DFT results

Task: estimate the r²SCAN result for a Ga atom occupying an In lattice site (Ga<sub>In</sub>) in InCd<sub>2</sub>AgSe<sub>4</sub> in I-42m, No. 121 (1/4 substitution).
Answer: lattice constant a 6.134 Å, lattice constant c 11.93 Å, mean distance from the doped site to its 4 nearest neighbours 2.433 Å and change in volume per atom -1.439 %